crystal	symmetry	experimental value	theory	result
karelianite (V2O3)	-	density 4.87 g/cm³ (293 K), cohesive energy 6.21 eV per atom (heats of formation)	r2SCAN	ρ 5.02 g/cc; energy relative to the most stable decomposition products -35 meV per atom; E_coh 6.22 eV/atom; DOS at the Fermi level 0.37 per eV per atom
CrMn2FeP4	Cc	-	r2SCAN	ρ 5.78 g/cc; E_coh 4.01 eV/atom
Mn2PtGa	I4/mmm	-	r2SCAN	ρ 10.67 g/cc; E_coh 4.26 eV/atom; DOS at the Fermi level 0.513 per eV per atom
LaPtSb	F-43m	-	PBE	ρ 9.36 g/cc; energy relative to the most stable decomposition products 19 meV per atom; E_coh 5.31 eV/atom; DOS at the Fermi level 0.00 per eV per atom
Li5AlO4	Pmmn	Li5AlO4 (phase not stated): density 2.22 g/cm³	r2SCAN	ρ 2.27 g/cc; E_coh 4.67 eV/atom
Lu2Cr4Al3C3	C2/m	-	r2SCAN	ρ 7.07 g/cc; E_coh 5.06 eV/atom; DOS at the Fermi level 0.35 per eV per atom
Ir2Sb	Fm-3m	-	PBE	ρ 15.04 g/cc; energy relative to the most stable decomposition products 362 meV per atom; E_coh 5.60 eV/atom; DOS at the Fermi level 0.34 per eV per atom
CaGa2Se4	I422	CaGa2Se4 (BaIn2Se4 type, Fddd): density 4.68 g/cm³ (directly measured density)	r²SCAN+rVV10	ρ 4.73 g/cc; E_coh 3.87 eV/atom